{"compound": "Cs2PdS2", "space_group": "Immm", "system": "Cl_{S} defect, 1 out of 14", "method": "WC", "remark": "doubtful", "computed maximum bandgap in the neighbourhood of the Fermi energy [eV]": 0.344}
{"compound": "KNiIrCl6", "space_group": "P312", "system": "neutral K_{i} defect, cell size N_atoms = 27", "method": "r2SCAN", "computed maximum bandgap in the neighbourhood of the Fermi energy [eV]": 2.162, "computed energy separation between the highest filled and lowest empty states [eV]": 0.000}
{"compound": "kononovite (NaMgSO4F)", "method": "DD-PBE0", "computed maximum bandgap in the neighbourhood of the Fermi energy [eV]": 10.60, "computed energy separation between the highest filled and lowest empty states [eV]": 10.60}
{"compound": "Pb4S2SeTe", "space_group": "Pm", "system": "neutral S vacancy (site 1 of 2), 32-atom cell", "method": "DD-RSH-CAM", "computed maximum bandgap in the neighbourhood of the Fermi energy [eV]": 0.412, "computed energy separation between the highest filled and lowest empty states [eV]": 0.412}
{"compound": "ordered LiCl0.75Br0.25", "space_group": "Pm-3m", "system": "Pb_{Li} defect (next to 6 Cl), 1 out of 32", "method": "r2SCAN", "computed maximum bandgap in the neighbourhood of the Fermi energy [eV]": 4.927, "computed energy separation between the highest filled and lowest empty states [eV]": 0.000}
{"compound": "Ba2VPO7", "space_group": "Cm", "system": "neutral O vacancy (site 3 of 5), 33-atom cell", "method": "evGW0@r2SCAN", "computed maximum bandgap in the neighbourhood of the Fermi energy [eV]": 5.643, "computed energy separation between the highest filled and lowest empty states [eV]": 5.643}
{"compound": "MnB2GeO6", "space_group": "R-3", "system": "neutral Mn vacancy, 40-atom cell", "method": "TASK", "computed maximum bandgap in the neighbourhood of the Fermi energy [eV]": 3.770, "computed energy separation between the highest filled and lowest empty states [eV]": 0.000}
{"compound": "Ga7AlSe5S3", "space_group": "P3m1", "system": "In substituting for Ga (site 4 of 7), 1 in 21", "method": "HSE06+D3(BJ)", "computed maximum bandgap in the neighbourhood of the Fermi energy [eV]": 1.963, "computed energy separation between the highest filled and lowest empty states [eV]": 1.963}
{"compound": "C40 chromium disilicide", "space_group": "P6_222", "system": "Mo_{Cr} defect, 1 out of 9", "method": "HISS", "computed maximum bandgap in the neighbourhood of the Fermi energy [eV]": 1.708, "computed energy separation between the highest filled and lowest empty states [eV]": 1.708, "expt.": "undoped CrSi2 (P6222): band gap = 0.3 eV (approximate)"}
{"compound": "scheelite-type strontium molybdate(VI)", "system": "Al_{Mo} defect, 1 out of 4", "method": "PBEsol", "remark": "doubtful: it relaxed to a cell whose proportions differ from the given one's by over 8%", "computed maximum bandgap in the neighbourhood of the Fermi energy [eV]": 2.941, "computed energy separation between the highest filled and lowest empty states [eV]": 0.160}
{"compound": "monoclinic RbPO3", "space_group": "#14", "system": "potassium at the rubidium position, substituted fraction x = 1/8", "method": "RS-DDH", "computed maximum bandgap in the neighbourhood of the Fermi energy [eV]": 9.446, "computed energy separation between the highest filled and lowest empty states [eV]": 9.446}
{"compound": "pyrochlore indium pyrosilicate", "system": "Cr_{Si} defect, 1 out of 8", "method": "HSE06", "remark": "doubtful", "computed maximum bandgap in the neighbourhood of the Fermi energy [eV]": 2.316}